Simulation summary

the Mo adatom on Si-terminated C11b MoSi2(101), ideal cut, lowest-energy termination; DFT-PBEsol (remark: not checked against measurements; this ideal face wouldn't be stable in equilibrium; may not be converged with the cell's size); effective formation energy (against the bulk, stoichiometric crystal at 300 °C): 2.05 eV